Simulation summary

Formula  Space group  System  Functional  Result
S3Sc4  Cmmm, No. 65  -  DFT (LDA)  electronic DOS in a window of about ±0.4 eV centered on the Fermi energy 0.557 states/eV per atom
Al4Cu3Ir4Mo  C2, No. 5  -  DFT-PBEsol  electronic DOS in a window of about ±0.4 eV centered on the Fermi energy 0.488 states/eV per atom
AlC2Ta3  P6_3/mmc, No. 194  substitutional Mg impurity at the Al site (MgAl), 25% Mg-doped  DFT-PBEsol  electronic DOS in a window of about ±0.4 eV centered on the Fermi energy 0.291 states/eV per atom
AuCu3  P63/mmc  neutral Cu vacancy, 24-atom cell  DFT-PBEsol  electronic DOS in a window of about ±0.4 eV centered on the Fermi energy 0.315 states/eV per atom
TiNb15  Pm-3m  neutral Nb vacancy (site 3 of 4), 32-atom cell  DFT-HSE06  electronic DOS in a window of about ±0.4 eV centered on the Fermi energy 0.958 states/eV per atom
V3C2  R-3c  -  HISS  electronic DOS in a window of about ±0.4 eV centered on the Fermi energy 0.378 states/eV per atom
C3MoSiTa  P3m1, No. 156  -  HSE12s  electronic DOS in a window of about ±0.4 eV centered on the Fermi energy 0.352 states/eV per atom
Hf2Pd  Fd-3m, No. 227  neutral native Pd interstitial (Pd(i)), supercell size: 24 atoms  DFT-r2SCAN  electronic DOS in a window of about ±0.4 eV centered on the Fermi energy 0.901 states/eV per atom
BaBiO6SnSr  F-43m, No. 216  -  DFT-HSE06  electronic DOS in a window of about ±0.4 eV centered on the Fermi energy 0.095 states/eV per atom
CrN6Ti3Zr2  C2/m, No. 12  -  TM  electronic DOS in a window of about ±0.4 eV centered on the Fermi energy 0.387 states/eV per atom; spin polarisation near the Fermi level -6.45 %; maximum site-projected spin moment 2.153 Bohr magnetons
AlFe2Zn  P4/mmm, No. 123  neutral antisite Zn on the Fe sublattice (ZnFe), supercell size: 32 atoms  DFT-r2SCAN  electronic DOS in a window of about ±0.4 eV centered on the Fermi energy 0.512 states/eV per atom; spin polarisation near the Fermi level -34.21 %; maximum site-projected spin moment 2.693 Bohr magnetons
L10 IrV  -  substitutional W impurity at the vanadium site (W(V)), on 1 of 16 sublattice sites  DFT-PBEsol  electronic DOS in a window of about ±0.4 eV centered on the Fermi energy 1.022 states/eV per atom
Ta2Se  P4/nmm  Ru substituting for Ta (13-fold site), 1 in 16  rVV10  electronic DOS in a window of about ±0.4 eV centered on the Fermi energy 0.577 states/eV per atom
rocksalt AsIn  Fm-3m, No. 225  neutral Au interstitial (Au(i)), supercell size: 32 atoms  MS1  electronic DOS in a window of about ±0.4 eV centered on the Fermi energy 0.463 states/eV per atom
ordered ScP0.5Sb0.5  P4/mmm, No. 123  -  DFT-PBEsol  electronic DOS in a window of about ±0.4 eV centered on the Fermi energy 0.166 states/eV per atom
Y2IrSi2  C2/m  -  HSE12  electronic DOS in a window of about ±0.4 eV centered on the Fermi energy 0.422 states/eV per atom